Simulation summary

freestanding Hf0.5Zr0.5O2 membrane with (010) faces and 6 cation layers, derived from the monoclinic P21/c polymorph, alternately stacked Hf and Zr planes, 2 F replacing one O at a coverage of 2 substitution(s) per 27 Å² cell on each face | r2SCAN+rVV10 (remark: not checked against measurements; the k-mesh can miss a band edge) | E_vac − E_VBM at the surface with the higher E_vac: 9.11 eV | ionisation potential referenced to the lower of the two faces' vacuum levels: 8.28 eV | higher-vacuum-level-side electron affinity: 4.68 eV | E_EA on the low-vacuum-level side of the slab: 3.86 eV